DFT results

formula, space group, method, "E_inv (r2SCAN, negative for inverted bands) [eV]"
monoclinic HgO₂Pt, "C2/m, no. 12", r²SCAN with spin-orbit coupling, 1.77